Calculated properties

Q: What does r²SCAN+rVV10 give for hexagonal (H$_{3}$O)$_{2}$NaAl$_{3}$F$_{12}$ (P6$_{3}$/mmc)?
A: The E$_{form}$ is -2.8 eV per atom.